Simulation summary

GdOF [#67] | PET-OMat-S (machine-learned potential) | volume 12.6 Å³ per atom